With EAM (force field), we obtain for CoPtCu2 (space group I-4m2) a mean atomic volume of 11.9 A^3/atom.

Calculations on monoclinic Fe4Pt2Pd3(100) (space group #12) (16.0 Å thin film) with DFT (r2SCAN) yield a DOS within ~0.2 eV of E_F of 0.654 states/eV per atom and a largest local spin magnetic moment μ_spin of 3.407 μB.

With DFT (r2SCAN), we obtain for orthorhombic IrCoRhAl4 (space group #38) a lattice parameter a of 4.147 Å, a cell length b of 5.695 Å, a cell length c of 8.361 Å, a calculated density of 7.770 g/cm3, an avg. NN distance r_NN of 2.510 Å and a mean Co–neighbor distance (12 nearest neighbors) of 2.626 Å.

With WC, we obtain for the neutral Vac(Ge) defect in monoclinic SnZrGe2O7 (space group #5) (simulation box of 33 atoms) a calculated widest gap in the density of states around E_F of 1.977 eV and a calculated HOMO-LUMO gap of 1.977 eV.

Calculations on the neutral Li(Sn) defect (site 1 of 2) in rhombohedral NaLiSn2Br6 (space group #146) (simulation box of 30 atoms) with hybrid DFT (HSE06) (remark: doubtful) yield a total spin magnetic moment of the cell of 1 μB and a largest local spin magnetic moment μ_spin of 0.253 μB.

Calculations on the Ir(Ni) defect in rhombohedral Ni3C (space group #167) (1 of 24 replaced) with hybrid DFT (HSE06) yield a DOS within ~0.4 eV of E_F of 0.358 states/eV per atom.

Calculations on a neutral Al vacancy (next to 3 Ni and 3 Pt) in Pt2NiCuAl6 (space group P3m1) (30-atom cell) with hybrid DFT (HSE06) yield a DOS within ~0.4 eV of E_F of 0.208 states/eV per atom.

Calculations on tetragonal Mg2CdHgSe4 (space group #82) with DFT (r2SCAN) yield a stiffness matrix element C33 of 63.50 GPa, a stiffness matrix element C44 of 23.61 GPa, a Hill-averaged Poisson ratio of 0.356, a v_L (polycrystal) of 3.758 km s⁻¹, a transverse acoustic velocity v_T in polycrystalline form of 1.779 km s⁻¹ and a Debye temperature Θ_D from the average sound velocity of 197.1 K.

Calculations on the (110) surface of PdAuSn (space group I4mm) (7.5 Å film) with r2SCAN+SOC (remark: doubtful) yield a work function Φ of 4.56 eV.

With TM, we obtain for tetragonal PtAgCu3 (space group #107) a DOS within ~0.4 eV of E_F of 0.413 states/eV per atom.

Calculations on the (100) surface of Y2RhSi2 (space group P4/mbm) (13.0 Å film) with N12 (remark: doubtful: it includes the strain energy of another functional's geometry) yield a surface energy of 2.02 J/m^2.

With PBEsol+DMFT, we obtain for a sheet of Pd2SeS3 (space group Pc) (2 layers) a largest lasting magnetic moment of any d shell in the paramagnetic regime of 0.025 μB and a largest equal-time local magnetic moment of any d shell of 0.828 μB.

With hybrid DFT (HSE06), we obtain for Al substituting for Hg in MgCdHgTe3 (space group Cm) (1 in 6) (remark: doubtful: it includes the strain energy of another functional's geometry) a substitution energy of 0.46 eV.

With DFT (PBEsol), we obtain for tetragonal Sc3AuAl2(110) (space group #123) (9.6 Å thin film) a work function Φ of 3.72 eV.

Calculations on rhombohedral HfNbV2C4 (space group #160) with r2SCAN+D3(BJ) yield a formation energy of -0.69 eV per atom.

Calculations on cubic ZrNiCuAl(110) (space group #216) (4.3 Å thin film) with DFT (r2SCAN) yield an E_vac − E_CBM of 3.85 eV.

With hybrid DFT (HSE06), we obtain for the (110) surface of Fe8Zn (space group I4/mmm) (11.9 Å film) a net spin moment of 2.56 μ_B/atom.

Calculations on the Sb(Se) defect (site 1 of 2) in a sheet of Ge4SSe2Te (1 of 8 replaced) with hybrid DFT (HSE06) yield a calculated widest gap in the density of states around E_F of 0.816 eV and a calculated HOMO-LUMO gap of 0.000 eV.

Calculations on a two-dimensional (2D) nanosheet of hexagonal Co2AsTe2 (space group #194) (1 layer thick) with PBEsol+DMFT yield a calculated bandgap energy of 0.00 eV.

With DFT (r2SCAN), we obtain for the neutral Vac(Sc) defect (next to 4 Ga and 4 Zn) in tetragonal Sc3Zn2Ga (space group #123) (simulation box of 24 atoms) a DOS within ~0.4 eV of E_F of 0.701 states/eV per atom.

Calculations on tetragonal ZrFe4Si2 (space group #136) with DFT (PBEsol) yield a formation energy of -0.59 eV per atom.

Calculations on rhombohedral Fr3Ag3Sb2 (space group #166) with DFT (r2SCAN) yield a calculated widest gap in the density of states around E_F of 1.573 eV and a calculated HOMO-LUMO gap of 1.573 eV.

Calculations on TaCo4Ga3 (space group I4/mmm) with HISS yield a net spin moment of 0.47 μ_B/atom.

With hybrid DFT (HSE06), we obtain for rhombohedral YScN2 (space group #166) a calculated widest gap in the density of states around E_F of 0.955 eV and a calculated HOMO-LUMO gap of 0.955 eV.